Zn$_{2}$CdCuO$_{4}$ (P3m1, #156) by DFT (PBE) → density of states within about 0.2 eV of the Fermi level 0.451 states/eV per atom, spin polarisation near the Fermi level -50.85 %, largest spin moment on one atom 0.331 μB
TiZrSr$_{2}$O$_{6}$ (P4mm, #99) by r2SCAN meta-GGA (remark: doubtful: it includes the strain energy of another functional's geometry) → energy of formation -3.5 eV/atom